First-principles data

transition-state theory on rev-vdW-DF2//r2SCAN+rVV10 (no better than guessing on published processes) predicts that the initial uptake of PCl3 with no inhibitor on clean p(2×2)-reconstructed Si(100) surface with asymmetric dimers compared with amorphous HfO2 bearing 6.7 OH groups per nm² (gas-phase precursor at a pressure of 10 Pa) (remark: this method missed its lab check on sticking probabilities; first steps on ideal surfaces, not a film's selectivity; one patch of a glass that a learned potential made; this approach missed its lab check on selectivity; uptake on bare Si may be too high) has a rate of uptake on bare silicon normalised to that on HfO2 (log10 of the ratio, 400 °C) of 4.3, a rate of uptake on bare silicon normalised to that on HfO2 (log10 of the ratio, 500 °C) of 4.4 and a rate of uptake on bare silicon normalised to that on HfO2 (log10 of the ratio, 600 °C) of 4.2.